revTPSS gives BaMg₈Al₄ [#139] a calculated band gap of 0.0 eV. r2SCAN gives LaMg₄Ir [#154] a calculated band gap of 0.0 eV. G0W0 with spin-orbit coupling gives La₄Bi₂O₉ [#1] a calculated band gap of 4.0 eV. r2SCAN+rVV10 predicts that Na₄WO₅ [#2] has a calculated band gap of 3.9 eV. HSE06 predicts that La2AgN [Cmcm] has a calculated band gap of 0.0 eV. HSE06 predicts that LaBiO₃ [#161] has a calculated band gap of 4.4 eV. vdW-DF3-opt2 gives Y₃C [#164] a calculated band gap of 0.0 eV. HSE06 gives Be₁₅MoO₁₆ [#8] a calculated band gap of 2.8 eV. r2SCAN gives SrNiP [#187] a calculated band gap of 0.0 eV. HSE06 predicts that tetragonal GeS2 [I-42d] has a calculated band gap of 3.6 eV. In experiments on GeS2 (phase not stated), the band gap is 3.4 eV. HSE06 predicts that Ca₁₁(CN₂)₂N₆ [#136] has a calculated band gap of 1.6 eV. DD-r2SCANH with spin-orbit coupling predicts that ZnInSbTe [#160] has a calculated band gap of 0.9 eV.